First-principles data

When CCC(CH₃)CO* dissociation to CCC(CH₂)CO* + H* at the (10-15) surface of ruthenium is calculated with harmonic transition-state theory on RPBE//rev-vdW-DF2, the log10 of the forward rate constant in s⁻¹ at 200 °C is 2.6, the log10 of the forward rate constant in s⁻¹ at 300 °C is 4.3, the log10 of the forward rate constant in s⁻¹ at 400 °C is 5.6 and the log10 of the backward rate constant in site⁻¹ s⁻¹ at 300 °C and unit coverages is 5.9.
When the reaction Mo(CH2CHCH2)(CO)2* → Mo(CO)2* + CH2CHCH2* on Mo(321) is calculated with harmonic transition-state theory on r2SCAN+rVV10//rev-vdW-DF2 (remark: the same calculation in rev-vdW-DF2 missed its lab check on barriers; the barrier may be far too high, as the path may not begin at the reactant's lowest pose; DFT didn't follow the whole path), the log10 of the forward rate constant in s⁻¹ at 200 °C is 2.3, the log10 of the forward rate constant in s⁻¹ at 300 °C is 4.1, the log10 of the forward rate constant in s⁻¹ at 400 °C is 5.4 and the log10 of the backward rate constant in site⁻¹ s⁻¹ at 300 °C and unit coverages is 2.3.